Formula; System; Functional; Remark; Result
nitrogen substituting for oxygen together with added fluorine near the amorphous SiO2/amorphous InGaZnO4 interface; at a depth of 3.0 Å in amorphous InGaZnO4 from interface 1; HSE06; "one site in one model; includes a wider rearrangement of the stack; an unsure charge correction; its depth differs with its charge; not checked against measurements"; "ΔE_pass relative to F2 molecules, E_F at mid-gap of a-InGaZnO4 (negative = exothermic) -2.27 eV; reaction energy of passivation by HF with release of 1/2 H2, Fermi level at midgap of amorphous InGaZnO4 (negative = exothermic) 0.64 eV"
a regular As-As bond with added 2 F near the interface of Al2O3 on As-terminated GaAs(001); 1.0 Å into the GaAs from interface 1, the upper As-terminated (001) face of GaAs against Al2O3; HSE06; "one site in one model; the passivant doesn't stay bonded at the defect; the defect moves or rebonds away from this site; not checked against measurements"; "E_pass (vs. F2 molecules, E_F at GaAs midgap, exothermic if negative) -9.36 eV; passivation reaction energy (negative if exothermic) from 2 HF, releasing H2 (Fermi level at mid-gap of GaAs) -3.55 eV"
N dangling bond (back-bonded to two Si atoms) with added F near the Si3N4/Si(001) interface; at a depth of 1.4 Å in amorphous Si3N4 from interface 2; r2SCAN; "one site in one model; the site was built around H, so may be tight; a lower structure may be missing; not checked against measurements"; "defect passivation energy with chemical potentials set by F2 molecules (Fermi energy at Si midgap, negative if exothermic) -0.83 eV; E(products) − E(reactants) for passivation by HF yielding 1/2 H2, with ε_F at silicon midgap 1.99 eV"
a regular C-C bond with added F near the interface of SiO2 on the polar faces of 4H-SiC (model 4); 1.1 Å into the 4H-SiC from interface 1, the Si face, (0001), of 4H-SiC against SiO2; HSE06; "one site in one model; the passivant doesn't stay bonded at the defect; its depth differs with its charge; not checked against measurements"; "passivation reaction energy E_r w.r.t. F2 molecules, with the Fermi energy at the centre of the 4H-SiC band gap (negative values exothermic) -1.54 eV; reaction energy for defect + HF → passivated defect + 1/2 H2 (negative if exothermic), Fermi level at midgap of 4H-SiC 1.36 eV"
an O vacancy with added 2 F near the interface of orthorhombic Hf0.5Zr0.5O2(100) on amorphous SiO2; 5.7 Å into the amorphous SiO2 from interface 1; r2SCAN; "one site in one model; includes a wider rearrangement of the stack; not checked against measurements"; "defect passivation reaction energy, F2 molecule chemical-potential reference, exothermic negative, E_F at midgap of orthorhombic Hf0.5Zr0.5O2 -9.70 eV; passivation reaction energy (negative if exothermic) from 2 HF, releasing H2 (Fermi level at mid-gap of orthorhombic Hf0.5Zr0.5O2) -4.07 eV"